formula & symmetry & case & method & remark & formation energy relative to the most stable Sn site in the extreme Co-rich limit, where a native defect has zero formation energy [eV] & formation energy relative to the most stable Sn site in the extreme Si-rich limit, where a native defect has zero formation energy [eV] & defect formation energy relative to the lowest-energy Sn site, with chemical potentials halfway between their extremes [eV] \\
\hline
CoSi2 & No. 225 & Co-site Sn & r2SCAN & not checked against measurements & 1.84 & 0.44 & 1.14 \\